SiC [P63mc], Si vacancy at the Si core of the basal 90° Shockley partial, 4H polytype, Burgers vector 1/3⟨1-100⟩, line along ⟨11-20⟩, glide plane (0001), core structure: glide set, with the double-period reconstruction, one defect per 12.3 Å of line by HSE06 on r2SCAN geometries (remark: not checked against measurements; a neighbour fills the vacancy at the core or in the bulk) -> most stable charge state (at the core, Fermi level at mid-gap) 1 e, most stable charge state (in the bulk, Fermi level at mid-gap) 1 e, transition level above the bulk valence band (+2/+1, at the core) 1.15 eV, transition level above the bulk valence band (+1/0, at the core) 1.61 eV, transition level above the bulk valence band (0/-1, at the core) 2.13 eV, transition level above the bulk valence band (-1/-2, at the core) 2.39 eV
cubic silicon [Fd-3m, no. 227], 30° Shockley partial dislocation with an Ni interstitial, Burgers vector 1/6⟨112⟩, line along ⟨110⟩, glide plane (111), core structure: glide set, with its core atoms paired along the line, one defect per 15.4 Å of line by HSE06 on r2SCAN geometries (remark: not checked against measurements) -> most stable charge state (at the core, Fermi level at mid-gap) 0.00 e, most stable charge state (in the bulk, Fermi level at mid-gap) 0.00 e
interstitial Ba atom in amorphous hydrogenated silicon carbonitride, a-SiCN:H, containing 39 at.% H, Fermi level at mid-gap by PBEsol on r2SCAN geometries (remark: not checked against measurements; the glass is a bond-switching model; no lower charge was tried) -> most stable charge state 0.00 e
hexagonal aluminum nitride [P6_3mc, no. 186], substitutional Mg on the Al site at a pure-edge threading dislocation (b = a), Burgers vector 1/3⟨11-20⟩, line along [0001], glide plane (1-100), core structure: 4 ring, one defect per 10.0 Å of line by HSE06 on r2SCAN geometries (remark: not checked against measurements) -> most stable charge state (at the core, Fermi level at mid-gap) -1 e, most stable charge state (in the bulk, Fermi level at mid-gap) -1 e, transition level above the bulk valence band (0/-1, at the core) 1.30 eV, transition level above the bulk valence band (0/-1, in the bulk) 0.65 eV
one Cu interstitial in hydrogenated amorphous silicon carbide, a-SiC:H, at 42% H, Fermi level at mid-gap by HSE06 on r2SCAN geometries (remark: not checked against measurements; the glass is a bond-switching model; no lower charge was tried) -> most stable charge state -1 e
Sn interstitial in carbon-doped oxide (SiCOH) with CH3:Si = 2:3, Fermi level at mid-gap by PBEsol on r2SCAN geometries (remark: not checked against measurements; the glass is a bond-switching model; a higher charge may be more stable; no lower charge was tried) -> most stable charge state 0.00 e
ruthenium interstitial in amorphous Ta2O5, Fermi level at mid-gap by DD-PBE0 on r2SCAN geometries (remark: not checked against measurements; a learned potential made the glass) -> most stable charge state 3 e
extra Ba atom in OSG (SiCOH) with a methyl group on every Si, Fermi level at mid-gap by r2SCAN (remark: not checked against measurements; the glass is a bond-switching model) -> most stable charge state 2 e